Simulation summary

At the HSE level, Ce3Ni2B2N3 (I4/mmm) (+0.5% biaxial strain in the (001) plane) shows a computed band gap of 0.00 eV.
At the BEEF-vdW level, Cu4B4TeSSe6 (No. 1) shows a mh* (harmonic average over directions) of 0.384 m_0.
At the MS2 level, Pb3SnTe4 (No. 12) ((001) biaxial strain, ε = +1%) (remark: doubtful) shows a mh* (harmonic average over directions) of 0.095 m_0.
According to PET-MAD-S 1.6 (machine-learned potential), Zn2Pb2AsP2Sb (No. 1) has a Hill shear modulus of 26.71 GPa, a Hill Young's modulus EH of 68.97 GPa, a Hill-averaged Poisson ratio of 0.291, a polycrystalline P-wave velocity of 3.798 km/s, a polycrystalline shear wave velocity of 2.062 km/s and an elastic Debye temperature θD of 229.6 K.
At the MACE-MPA-0 (machine-learned potential) level, ScMnCu2 (No. 123) (remark: doubtful: it relaxed to a cell whose proportions differ from the given one's by over 8%) shows an elastic stiffness coefficient c44 of 67.19 GPa, a Hill-averaged Poisson ratio of 0.349, a polycrystalline P-wave velocity of 4.599 km/s, a polycrystalline shear wave velocity of 2.213 km/s and an elastic Debye temperature θD of 301.5 K.
According to r²SCAN, CoNi5Ge3 (Amm2) (remark: doubtful) has a ΔEf of -0.20 eV/atom.
At the SOGGA11 level, FeGa2S4 (No. 164) (ferromagnetic) shows a D(E) averaged from about 0.4 eV below to about 0.4 eV above EF of 0.525 states/eV per atom, a spin polarization near EF of -59.18 % and a max. atomic spin moment ms of 3.334 μB.
According to r²SCAN, CrRh4 (No. 87) has a V/N of 13.7 A^3/atom.
At the DFT-LDA level, Au9In3Bi2Sb (No. 146) (under an applied pressure of 2 GPa) shows a D(E) averaged from about 0.4 eV below to about 0.4 eV above EF of 0.334 states/eV per atom.
At the GGA-PBEsol level, CrAu5 (No. 12) (-1% uniaxial strain parallel to [001]) shows a D(E) averaged from about 0.4 eV below to about 0.4 eV above EF of 0.437 states/eV per atom, a max. atomic spin moment ms of 3.520 μB, a ΔE vs. the undeformed cell of 0.735 meV/atom and a tension-positive uniaxial stress of -1.341 GPa.
According to r²SCAN, NiAl2B2 (No. 127) has a ΔEf of -0.19 eV/atom.
At the PET-MAD-S 1.6 (machine-learned potential) level, Sn7Ge6Si (No. 160) shows a lowest optical phonon frequency at Γ (imaginary shown as negative) of 24.89 cm-1.
At the PBEsol+SOC level, SrRu2SiP (No. 107) shows a D(E) averaged from about 0.2 eV below to about 0.2 eV above EF of 0.450 states/eV per atom.
According to mTASK, Zr4Au4AlGa3 (P-43m) (+3% uniaxial strain along [001]) has a lowest photon energy hν with α ≥ 10 μm⁻¹ of 1.516 eV, an optical reflectivity at a wavelength of 589 nm of 49.09 %, a refractive index at 589 nm of 5.285, an imaginary part of the refractive index at 589 nm of 1.424, a refractive index at 193 nm of 1.552 and an imaginary part of the refractive index at 193 nm of 1.862.
According to r²SCAN, Ca2ZnO2I2 (No. 12) has a ΔEf of -2.23 eV/atom.
At the GGA-PBEsol level, RuFeCoGa (F-43m) shows an a-axis lattice constant of 5.798 angstrom, a calculated density of 9.732 g/cm³ and an average nearest-neighbor distance of 2.511 angstrom.
According to GGA-PBEsol, Cs2Na2HfTe4 (No. 21) (remark: doubtful) has an electron band mass of 1.19 m_0.
At the HSE12 level, MnBAsO (No. 26) shows a computed band gap of 0.00 eV.
According to PET-OMat-S (machine-learned potential), MoIr3Si5 (P3m1) has a Hill shear modulus of 54.17 GPa, a Hill Young's modulus EH of 148.6 GPa, an elastic stiffness coefficient c11 of 273.5 GPa, an elastic stiffness coefficient c12 of 153.9 GPa, an elastic stiffness coefficient c13 of 154.4 GPa and an elastic stiffness coefficient c33 of 267.1 GPa.
At the SOGGA level, Ba2IrCuZn4 (No. 38) shows a D(E) averaged from about 0.2 eV below to about 0.2 eV above EF of 0.528 states/eV per atom.
According to SevenNet-l3i5 (machine-learned potential), BaCoSn3 (No. 107) has a bulk modulus K of 59 GPa.
According to HSE, Au8Zn2Tl (No. 12) has a computed band gap of 0.00 eV.
At the r²SCAN level, MgZn4Se4Te (No. 44) ((001) biaxial strain, ε = -3.6%) shows a ΔE vs. the undeformed cell of 15.86 meV/atom and a mean in-plane normal stress in the tension-positive convention of -2.988 GPa.
At the r²SCAN level, Mg5RhCu (No. 123) shows a V/N of 18.9 A^3/atom.
According to r²SCAN, ZrVFe2Ir2Ga2 (P-4m2) has a net magnetic moment μ of 0.17 μB per atom.
At the r²SCAN level, PdPt3In4 (No. 229) (+1.5% uniaxial strain parallel to [110]) shows a calculated density of 13.53 g/cm³, an average nearest-neighbor distance of 2.835 angstrom, a minimum first-shell coordination distance d_min of In of 2.835 angstrom, a longest In–X distance (X = first-shell neighbor) of 2.849 angstrom and a strain averaged over the two transverse directions of -0.635 %.
According to MACE-MPA-0+D3(BJ) (machine-learned potential), ScGaO3 (No. 31) has a V/N of 11.0 A^3/atom.
At the BLYP+D3 level, Cd3Zn3SSe5 (Cm) shows a computed band gap of 1.02 eV.
According to GGA-PBEsol, RuAlO3 (No. 148) has a D(E) averaged from about 0.2 eV below to about 0.2 eV above EF of 0.400 states/eV per atom, a spin polarization near EF of -89.42 % and a max. atomic spin moment ms of 0.877 μB.
According to r²SCAN, NbMoCu3Al3 (No. 25) (+1.2% uniaxial strain parallel to [001]) has a D(E) averaged from about 0.2 eV below to about 0.2 eV above EF of 0.530 states/eV per atom, a ΔE vs. the undeformed cell of 0.628 meV/atom and a tension-positive uniaxial stress of 1.112 GPa.
At the BEEF-vdW level, CrRu3 (No. 221) (+0.8% uniaxial strain parallel to [001]) shows a computed band gap of 0.00 eV.
At the r2SCAN50 level, Ga2Al2AsSb3 (No. 42) (atomic ordering with Aem2 symmetry) (remark: doubtful: it includes the strain energy of another functional's geometry) shows a ΔE vs. Pmm2 order of -4.163 meV/atom.